DFT results

formula; space group; case; method; remark; isotropic part of the nitrogen-14 hyperfine tensor [MHz]; ¹⁴N anisotropic hyperfine constant b (A∥ = a + 2b) [MHz]
wurtzite aluminium nitride; P63mc, no. 186; Cr_Al, charge +2, spin 1/2, about Cs symmetry, nucleus: N with 1 Cr at 1.81 Å and 3 Al at 1.97 to 1.98 Å, 1.81 Å from the atom with the most spin; r²SCAN on HSE06 geometries; in a test radical the isotropic part was over 25% off the all-electron value; -2.99; 2.68